Computed values

monoclinic Ti6Sn2ON (space group C2/m) was studied in r²SCAN, where its volume per atom equals 15 Å3/atom.
Within r²SCAN+rVV10, monoclinic USbS4 (space group C2/m) is found to have an energy above the ground-state hull of 74 meV/atom, an E_coh of 4.50 eV per atom, a density ρ of 5.18 g/cc and a formation energy per atom including spin-orbit coupling of -0.990 eV per atom.
Within r²SCAN+rVV10, tetragonal Mg3CdTe4 (space group P-4m2) is found to have a second-order elastic constant C11 of 61.2 GPa, a second-order elastic constant C12 of 23.4 GPa, a second-order elastic constant C13 of 34.3 GPa, a second-order elastic constant C33 of 49.4 GPa, a second-order elastic constant C44 of 18.8 GPa and a second-order elastic constant C66 of 7.8 GPa.
orthorhombic Ti3Ga2Al3 (space group Pmmm) was studied in r²SCAN, where its Ti 3d orbital occupancy per atom equals 3.0, its titanium 3d band centre (filled states only, Fermi level at zero) equals -1.59 eV, its Ga 4s orbital occupancy per atom equals 1.1, its gallium 4s band centre (filled states only, Fermi level at zero) equals -7.05 eV, its Ga 4p orbital occupancy per atom equals 2.4 and its gallium 4p band centre (filled states only, Fermi level at zero) equals -3.44 eV.
Within r²SCAN, orthorhombic Hf4ZnGa3 (space group Pmm2) is found to have a C_abs/V of a small sphere in water (400–700 nm) of 19 μm²/μm³ and a C_abs/V of a small sphere in water (700–1350 nm) of 6.9 μm²/μm³.
Within r²SCAN, tetragonal LaNiRhSbP (space group P4/nmm) is found to have an electric field gradient Vzz at La of -1.97 ×10²¹ V/m², an EFG asymmetry parameter η at the La site of 0.00, a size of the La NMR quadrupolar coupling CQ of 9.80 MHz, a highest zero-field quadrupole resonance frequency of the La nuclei of 2.10 MHz, an electric field gradient Vzz at Ni of -0.63 ×10²¹ V/m² and an EFG asymmetry parameter η at the Ni site of 0.00.
Within r²SCAN+rVV10, monoclinic La6Sn2GeTe3 (space group C2/m) is found to have a Te 5s partial density of states at the Fermi level per eV per Te atom of 0.001 and a Te 5p partial density of states at the Fermi level per eV per Te atom of 0.045.
Pd4Pt4Ga (space group I4/mmm) was studied in r²SCAN, where its B0 equals 222 GPa.
Rb3HSe2O8 (space group C2/m) was studied in r²SCAN shifted to the HSE06 gap, where its static refractive index n(0) equals 1.61, its ε_inf equals 2.58, its 589 nm refractive index equals 1.62, its zero-frequency electronic birefringence Δn(0) equals 0.056, its 589 nm birefringence equals 0.058 and its Abbe number equals 60.
orthorhombic FeBr2F2 (space group Cmmm) was studied in r²SCAN+U+rVV10, where its volume per atom equals 20 Å3/atom.
monoclinic Rb2HoYSe4 (space group P2/m) was studied in r²SCAN+rVV10, where its Rb 4p orbital occupancy per atom equals 6.0, its centroid of the occupied Rb 4p PDOS (E_VBM = 0) equals -10.52 eV, its Ho 5d orbital occupancy per atom equals 1.8, its Y 4d orbital occupancy per atom equals 1.7, its Se 4p orbital occupancy per atom equals 4.9 and its centroid of the occupied Se 4p PDOS (E_VBM = 0) equals -1.55 eV.
BaOsH9 (space group P63/mmc) was studied in r²SCAN, where its volume per atom equals 10 Å3/atom.